DFT-r2SCAN run on 4H-silicon carbide, substitutional S on the Si site (SSi), 4H structure, charge state -2, defect point group C1 finished: mean separation of the defect's sulfur atom from 2 neighbouring carbon atoms = 1.860 Å, net μ_spin = 0 μ_B